Q: What does r2SCAN+rVV10 give for Ce(H₂PO₂)₃·H₂O (space group P1̄)?
A: The nearest neighbours (H–O) is 0.98 Å, the nearest neighbours (H–P) is 1.41 Å, the nearest neighbours (P–O) is 1.51 Å and the nearest neighbours (Ce–O) is 2.41 Å.

Task: estimate the DFT-r2SCAN result for GaAu₂Mg (space group P6₃/mmc).
Answer: phonon energy below which half of the resistivity at 77 K lies 8.2 meV

Q: What does r2SCAN+rVV10 give for BaAs₂P (space group C2/m) (300 K)?
A: The frequency below which heat is carried in 100 nm grains (50%) is 48 cm-1 and the frequency below which heat is carried in 100 nm grains (90%) is 100 cm-1.

Task: estimate the r2SCAN with spin–orbit coupling result for n-type conduction in CuK₂P (space group Cmcm).
Answer: highest power factor over relaxation time (with a coefficient of at least 100 microvolt per K, 300 K) 3.5 ×10¹⁰ W/(m K² s), highest power factor over relaxation time (with a coefficient of at least 100 microvolt per K, 600 K) 10 ×10¹⁰ W/(m K² s) and highest power factor over relaxation time (with a coefficient of at least 100 microvolt per K, 900 K) 23 ×10¹⁰ W/(m K² s)

Task: estimate the DFT-r2SCAN result for RuPO4 (space group Cmcm).
Answer: formation energy -1.73 eV/atom

Task: estimate the DFT-r2SCAN result for Ti2Ru3Sb2 (space group R3m).
Answer: rms displacement along one axis at 298 K (Ti) 0.065 Å, rms displacement along one axis at 298 K (Ru) 0.057 Å and rms displacement along one axis at 298 K (Sb) 0.060 Å

Q: What does r2SCAN with spin–orbit coupling give for InCu₄Sc (space group F4̄3m) (remark: The undoped crystal's own electrons and holes change the coefficient by 10 μV/K or more up to 10²¹ per cm³ at 300 K, up to 10²¹ at 600 K and up to 10²¹ at 900 K, and the second set's often at heavier doping and lower temperature too. Those values hang on the overlap, and on giving electrons and holes the same relaxation time. r2SCAN can close a real gap. HSE06 gives these bands no gap)?
A: The undoped Seebeck coefficient with scattering by density of states (300 K) is -82 μV/K, the undoped Seebeck coefficient with scattering by density of states (600 K) is -75 μV/K and the undoped Seebeck coefficient with scattering by density of states (900 K) is -52 μV/K.

Q: What does r2SCAN+rVV10 and r2SCAN give for Sb₂S₃ (antimony sulfide) (space group P2₁/c)?
A: The strongest infrared line is 231 cm-1, the strongest infrared line's intensity is 667 km/mol, the total infrared intensity is 2012 km/mol and the highest polar longitudinal frequency is 349 cm-1.